First-principles data

In4P3Sb [P-43m] | PBE0 | computed widest band gap in the vicinity of the Fermi level 1.525 eV | computed HOMO-LUMO gap 1.525 eV